Simulation summary

Calculations on hexagonal SrPtSb (No. 194) with r2SCAN+rVV10 yield an orbital-resolved DOS at E_F for Sr 4d (eV⁻¹ per Sr atom) of 0.31, an orbital-resolved DOS at E_F for Pt 5d (eV⁻¹ per Pt atom) of 0.45, an orbital-resolved DOS at E_F for Sb 5s (eV⁻¹ per Sb atom) of 0.025 and an orbital-resolved DOS at E_F for Sb 5p (eV⁻¹ per Sb atom) of 0.70.

Calculations on tetragonal Sc4Ir3Al16 (No. 123) with r2SCAN meta-GGA yield a cell volume per atom of 17.2 Å^3/atom.

With r2SCAN+rVV10, we obtain for monoclinic KZnInCl4 (No. 11) a n(K 3p) per atom summed over filled states of 6.0, a DOS-weighted average of E − E_VBM over occupied K 3p states of -12.48 eV, a n(Zn 3d) per atom summed over filled states of 10, a DOS-weighted average of E − E_VBM over occupied Zn 3d states of -5.90 eV, a n(In 5s) per atom summed over filled states of 1.9 and a DOS-weighted average of E − E_VBM over occupied In 5s states of -1.70 eV.

Calculations on monoclinic RbK3Ag2Sb2 (No. 6) with HSE06 hybrid DFT yield a calculated band-gap energy of 1.69 eV.

Calculations on CsCl-type HoHg with r2SCAN meta-GGA yield a colour parameter L* of 75, an a* coordinate in CIELAB color space of 1, a CIELAB b* (+ yellow, − blue) of -3 and a C* of 4.

With r2SCAN+rVV10, we obtain for rhombohedral NH4NaS (No. 166) an absolute value of the nuclear quadrupole coupling constant of nitrogen of 0.430 MHz, a highest NQR transition frequency for N of 0.323 MHz, a V_zz at the S nucleus of 0.45 ×10²¹ V/m², a quadrupole asymmetry parameter for sulfur of 0.00, an absolute value of the nuclear quadrupole coupling constant of sulfur of 0.754 MHz and a highest NQR transition frequency for S of 0.377 MHz.

Calculations on rhombohedral BiInO2 (No. 166) with r2SCAN meta-GGA yield an E_form of -1.36 eV/atom.

With r2SCAN meta-GGA, we obtain for Zr3Ag2Zn4 (P-3m1) an unscreened Drude plasma energy of 2.81 eV, a lowest bulk plasmon energy of 13.89 eV, a solar absorptivity of the opaque material of 43 %, a visible light transmittance of a 10 nm film of 24 %, a width of the photon-energy range with hyperbolic dispersion of 0.00 eV and an average interband contribution to Im(ε) in the 800–2500 nm range of 40.